First-principles data

| Formula | Space group | System | Functional | Remark | Result |
|---|---|---|---|---|---|
| amorphous InGaZnO4 of low density (5.53 g/cm³) | - | Zn atom (with a share of the trapped electrons; neighbours O at 1.98, 2.05 and 2.07 Å; nearest metal In at 2.57 Å; 2.03 Å from the defect) at an O vacancy (charge 0; the missing O was bonded to 3 In and 1 Zn; nearest metals In at 1.7 Å, Zn at 2.0 Å, In at 2.5 Å, In at 2.9 Å and In at 2.9 Å) | r2SCAN meta-GGA | such values missed their lab check; a learned potential made the glass | quadrupole coupling C_Q of ⁶⁷Zn 16.3 MHz; field-gradient asymmetry η 0.39 |
| clean GaP (110) | - | reaction Mg (adatom) + Ga (top layer) → Mg (top layer) + Ga (adatom) (an adatom's exchange into the top layer), 1.25 nm² cell | r2SCAN+rVV10 | not checked against measurements | reaction energy 0.35 eV; reaction energy (to the product, at the best site found) -0.37 eV |
| gas-phase dissociative electron attachment e⁻ + Sb(OMe) → Sb⁻ + OCH3 | - | - | CCSD(T)//ωB97X-D3(BJ) | not checked against measurements | thermochemical threshold energy at 0 K 1.47 eV |
| C | Fd3̄m | aluminum at an interstitial site (Alᵢ) | r2SCAN meta-GGA | - | Bader charge of the Al atom (defect charge +3) 2.53 e; Bader charge of the Al atom (defect charge +2) 2.52 e; Bader charge of the Al atom (defect charge +1) 2.51 e; Bader charge of the Al atom (defect charge 0) 2.48 e; Bader charge of the Al atom (defect charge -1) 2.48 e; Bader charge of the Al atom (defect charge -2) 2.48 e |
| shandite Ni₃Sn₂S₂ | - | r2SCAN structure | LAK | - | ballistic conductance per area (across the (0001) plane) 0.315 ×10¹⁵ S/m²; ballistic conductance per area (across the (10-10) plane) 0.452 ×10¹⁵ S/m²; ballistic conductance per area (across the (11-20) plane) 0.449 ×10¹⁵ S/m²; ballistic conductance per area (across the (10-11) plane) 0.436 ×10¹⁵ S/m² |
| O at the Σ7 symmetric tilt GB with (321) boundary plane and [1̄11] rotation axis in fcc Rh | - | one solute atom per 0.81 nm² | RPBE | the same calculation in r2SCAN missed its lab check | segregation energy from an interstitial site in bulk Rh (negative if bound) (most stable site) -0.94 eV |
| amorphous SiO₂ with 4.1 OH/nm² | - | band of the torsion of OH bonded to Si (mixed with the bend of OH bonded to Hf and Si; one mode per cell) at the reacting site before the step O-H* + (O)2HfCl2* → (O)3HfCl* + HCl (earlier: HfCl4 binds at O-H and loses Cl as HCl, then the grafted group loses Cl as HCl to another O-H), 1.5 nm² cell | r2SCAN+rVV10 | one small patch, and a learned potential made the glass | share of the named motion in the band 54 % |
| a-InGaO (In:Ga = 3:1) | - | In atom (bonded to 6 O at 2.10 to 2.41 Å) (the higher in coupling of 2 such), defect-free, quenched sample 4 | r2SCAN with semicore states | such values missed their lab check, which had only other elements; a learned potential made the glass | quadrupole coupling C_Q of ¹¹⁵In 168 MHz |
| monoclinic ZrO₂ | - | phosphorus at an interstitial site (Pᵢ) | HSE06 hybrid DFT | a lower state may be missing; the host's gap may be too narrow; this method missed its lab check | transition level above valence band (+3/+1) 3.23 eV; transition level below conduction band (+3/+1) 2.04 eV; transition level above valence band (+1/-1) 4.15 eV; transition level below conduction band (+1/-1) 1.11 eV; transition level above valence band (-1/-3) 4.38 eV; transition level below conduction band (-1/-3) 0.88 eV |
| net reaction MoBr₄(gas) + 2 CH₃OH(gas) → Mo(solid) + 2 HCHO(gas) + 4 HBr(gas) | - | - | ωB97M-V with measured sublimation enthalpies | this method missed its lab check | reaction enthalpy at 298 K 1.69 eV |
| hydrogen-terminated Si(001)-2×1 surface, in-plane strain +1.5% (positive = tensile) | - | reaction Si2H6(g) + H* → SiH3* + SiH4(g) (exchange with a surface group; the molecule's Si atom gives one of its own H atoms to the leaving group, and takes the surface's) at a surface Si atom, 2.44 nm² cell | transition-state theory on rev-vdW-DF2//r2SCAN+rVV10 | not checked against measurements | log10 of the rate of crossing the barrier in s⁻¹ (from the gas at 1 Torr, per free site, 400 °C) -8.6; log10 of the rate of crossing the barrier in s⁻¹ (from the gas at 1 Torr, per free site, 600 °C) -6.0; log10 of the rate of crossing the barrier in s⁻¹ (from the gas at 1 Torr, per free site, 800 °C) -4.4; log10 of the rate of crossing the barrier in s⁻¹ (from the gas at 1 Torr, per free site, 1000 °C) -3.2; log10 of the rate constant of crossing the barrier in s⁻¹ (from the adsorbed state, 400 °C) -0.5; log10 of the rate constant of crossing the barrier in s⁻¹ (from the adsorbed state, 600 °C) 2.5 |
| zinc blende Zn0.67Mg0.33O with Y on 4.17% of the cation sites and compensating vacancies on 2.08% of the cation sites | - | stress-free, one quasi-random Zn29Mg16Y2O48 cell | DFT (PBEsol) | not checked against measurements | lattice constant a 4.572 Å |